Simulation summary

AlGaN3Sc [P6_3mc] | r2SCAN | lowest optical phonon frequency at Γ (imaginary shown as negative): 63.60 cm⁻¹ | mean κ_lat (T = 300 K): 66.58 W/m·K | 300 K lattice thermal conductivity (LTC) transverse to the c axis: 83.58 W/m·K | κ_L along the c axis at room temperature: 32.57 W/m·K | isotropic average of the lattice thermal conductivity tensor at room temperature in the absence of isotopic disorder: 68.33 W/m·K
AuV8 [I4/mmm], (001) plane strained biaxially by +2%, remaining dimensions unchanged | PBEsol (remark: without LO-TO splitting) | maximum zone-center phonon frequency (no LO-TO splitting): 321 cm⁻¹